Computed values

1. interstitial-type O defect near the interface of an orthorhombic Hf0.5Zr0.5O2(100) layer on non-crystalline Al2O3, 0.6 Å into the orthorhombic Hf0.5Zr0.5O2 from interface 1, bonded to 1 Al + 1 Hf + 1 O + 1 Zr at charge +2, bonded to 1 Al + 1 Hf + 1 Zr at charge -2: DFT (r2SCAN) (remark: one site in one model; a metastable level in HSE06; the same calculation in HSE06 missed its lab check) (+1/0) charge transition level above the VBM of orthorhombic Hf0.5Zr0.5O2 0.45 eV
2. V_O + H near the interface of o-Hf0.5Zr0.5O2(100) on amorphous SiO2, 3.0 Å deep in the o-phase Hf0.5Zr0.5O2, relative to interface 1: HISS (remark: one site in one model; a metastable level in HSE06; the passivant doesn't stay bonded at the defect; a nearby site is lower; a lower state of another sort isn't counted; the same calculation in HSE06 missed its lab check) (+2/+1) charge transition level above the VBM of orthorhombic Hf0.5Zr0.5O2 1.90 eV